Calculated properties

LDA run on SnTaVS6 in Cm, No. 8, two-dimensional structure, 1 layer (remark: doubtful) finished: work function = 6.00 eV
N12 run on SrPtCuAs2 in P4/nmm, No. 129, (1 0 0)-oriented surface, 6.5 Å film finished: work function = 3.74 eV
LDA run on MoRu6, film, in (001) orientation,, about 12 Å thick ({210} on the underlying cubic axes), with Ni for the outermost Ru finished: work function = 4.86 eV
HISS run on La6In2N in Fm-3m, No. 225, (1 1 1)-oriented surface, 11.6 Å film finished: work function = 3.10 eV
rVV10 run on Mo2Se3Te in Pm, No. 6, two-dimensional structure, 3 layers (remark: doubtful) finished: work function = 5.29 eV
LDA run on D022 VAl3 in I4/mmm, No. 139, (1 0 0)-oriented surface, 5.6 Å film finished: work function = 4.34 eV
HISS run on hexagonal ZrO in P-62m, (10-10) surface, 7.6 Å film finished: work function = 3.50 eV
HSE run on WHg2TlF6 in Immm, No. 71, (0 0 1)-oriented surface, 9.7 Å film finished: work function = 4.11 eV
HSE run on Y3ScAl4 in P4/mmm, No. 123, (1 1 0)-oriented surface, 9.9 Å film finished: work function = 3.25 eV
HSE12 run on ScAgCuIn in F-43m, No. 216, (1 1 0)-oriented surface, 11.5 Å film finished: work function = 4.15 eV
r²SCAN run on BaZrPd2Sb2 in P-3m1, No. 164, (11-20)-oriented surface, 6.8 Å film finished: work function = 3.60 eV
HSE run on Pt2AuAg8 in C2/m, No. 12, (0 0 1)-oriented surface, 18.3 Å film finished: work function = 4.35 eV
HSE run on V in Im-3m, No. 229, (1 1 1)-oriented surface, 3.4 Å film (remark: doubtful) finished: work function = 4.16 eV [observed: V (Im-3m): work function 4.45 eV (polycrystal, preferred literature value)]
GGA-PBEsol run on Ni5In in Cmmm, (100) surface, 7.3 Å film finished: work function = 4.81 eV
r²SCAN run on La6AgIn5, film, in (010) orientation,, about 8 Å thick ({110} on the underlying cubic axes) finished: work function = 3.46 eV
GGA-PBEsol run on TiPt2Al4 in R-3m, No. 166, (0001)-oriented surface, 13.8 Å film finished: work function = 4.36 eV